DFT results

CsPaO$_{3}$ (space group R-3, #148) by HSE → calculated band gap E$_{g}$ 5.54 eV
AgHgInS3 (space group C2221) by r2SCAN+rVV10 → calculated band gap E$_{g}$ 1.04 eV
RbSr$_{2}$BiO$_{5}$ (space group Immm, #71) by HSE → calculated band gap E$_{g}$ 2.80 eV
BiGeTe$_{3}$ (space group Cmc2$_{1}$, #36) by r2SCAN+rVV10 → calculated band gap E$_{g}$ 0.66 eV
GdYAl$_{2}$O$_{6}$ (space group Pmn2$_{1}$, #31) by r²SCAN → calculated band gap E$_{g}$ 4.97 eV
ZnSi$_{2}$S (space group R3m, #160) by HSE → calculated band gap E$_{g}$ 1.79 eV
Li$_{4}$Zr$_{3}$S$_{8}$ (space group R-3m, #166) by HSE → calculated band gap E$_{g}$ 1.92 eV
Y$_{2}$ZrS$_{5}$ (space group Pnma, #62) by HSE → calculated band gap E$_{g}$ 2.04 eV
Gd$_{5}$Sc$_{3}$O$_{12}$ (space group I2$_{1}$2$_{1}$2$_{1}$, #24) by HSE → calculated band gap E$_{g}$ 5.03 eV
Cs$_{2}$BiSb (space group P2$_{1}$2$_{1}$2$_{1}$, #19) by HSE → calculated band gap E$_{g}$ 0.86 eV
LiI (space group P4/nmm) by G0W0 with spin-orbit coupling → calculated band gap E$_{g}$ 6.35 eV; vs observed: LiI (rock salt, Fm-3m): band gap 6.1 eV (mostly low-temperature values)
Na4Cd3V3O12Cl (space group P-43n) by HSE → calculated band gap E$_{g}$ 5.00 eV
AgBiHg2Ti4O12 (space group Immm) by r2SCAN+rVV10 → calculated band gap E$_{g}$ 1.04 eV
Rb4Pd2PoSe2S (space group Pmm2) by HSE → calculated band gap E$_{g}$ 1.24 eV
Fe$_{3}$RuO$_{6}$ (space group R3, #146) by r²SCAN → calculated band gap E$_{g}$ 0.00 eV
KGaO$_{2}$ (space group Pbca, #61) by HSE → calculated band gap E$_{g}$ 4.95 eV
GaAl$_{2}$SI$_{5}$ (space group P-1, #2) by HSE → calculated band gap E$_{g}$ 3.82 eV
AcGaO$_{3}$ (space group R-3c, #167) by HSE → calculated band gap E$_{g}$ 4.86 eV
RuN$_{3}$F$_{2}$ (space group C2/m, #12) by DD-r2SCANH with spin-orbit coupling → calculated band gap E$_{g}$ 4.01 eV
NaAlO2 (space group I-42d) by HSE → calculated band gap E$_{g}$ 5.89 eV
LiAlC (space group Pnma, #62) by GW (G₀W₀@r2SCAN) → calculated band gap E$_{g}$ 1.97 eV
RaSrGe (space group Pnma, #62) by HSE → calculated band gap E$_{g}$ 0.36 eV
Y$_{4}$BiTiTe$_{4}$ (space group I4/m, #87) by r²SCAN → calculated band gap E$_{g}$ 0.00 eV
Ca$_{4}$(O$_{2}$)F$_{6}$ (space group Cmmm, #65) by HSE → calculated band gap E$_{g}$ 4.44 eV